Computed values

crystal; space group; theory; result; measured
SnNi3CoMn3; Pmm2, No. 25; PBE; "max. atomic moment 3.54 μ_B; saturation magnetization 1.52 T; absolute spin polarisation at the Fermi level 21 %; E(lowest non-FM order) − E(FM) 2 meV per magnetic atom"; -
Bi2Ge2Te5; C2/m; r²SCAN+D4; "theoretical density 6.81 g/cc; energy relative to competing phases 29 meV per atom"; Bi2Ge2Te5 (trigonal, P-3m1): density 7.244 g/cm³ (from X-ray cell)
LiGaI4 (lithium tetraiodogallate); P2_1/c, No. 14; r²SCAN+rVV10; formation energy per atom -0.84 eV per atom; -
TaTlNaF7; Cmcm, No. 63; r²SCAN; formation energy per atom -3.19 eV per atom; -